Task: estimate the DFT (PBEsol) result for CsCaMnCl₆(100) surface (C2) (10.4 Å film).
Answer: net moment 0.4 μB/atom

Q: What does r2SCAN+SOC give for CmCl₃(0001) surface (P6₃/m) (4.1 Å film) (remark: doubtful: it includes the strain energy of another functional's geometry)?
A: The surface energy is 0.1 J/m2.

Task: estimate the PET-MAD-S 1.6 (machine-learned potential) result for WTaAs₃(100) surface (C2/m) (22.1 Å film).
Answer: surface energy 0.7 J/m2

Task: estimate the r2SCAN+rVV10 result for Mg₂MnIBr₅ (Cm).
Answer: energy of formation -1.7 eV/atom

Q: What does DFT (PBEsol) give for MnRu₃In₄Sn₄ (P4)?
A: The density of states within about 0.4 eV of the Fermi level is 0.699 states/eV per atom, the spin polarisation near the Fermi level is -8.44 %, the largest spin moment on one atom is 2.777 μB and the energy of mixing from RuInSn and MnInSn in the P4/mbm structure is 2.161 meV/atom.

Q: What does DFT (r2SCAN) give for ordered Mg₀.₁₂₅Zn₀.₈₇₅S₀.₁₂₅Se₀.₈₇₅ (Cm)?
A: The computed widest gap near the Fermi level is 2.149 eV and the computed gap between filled and empty levels is 2.149 eV.

Q: What does CAM-B3LYP give for ordered Hg₀.₅Zn₀.₅S₀.₅Te₀.₅ (Cm)?
A: The computed band gap is 3.0 eV.

Task: estimate the HISS result for a (112̄0) thin film of HgSnBi₂ (about 9 Å thick ({110} on the underlying cubic axes)).
Answer: computed band gap 0.0 eV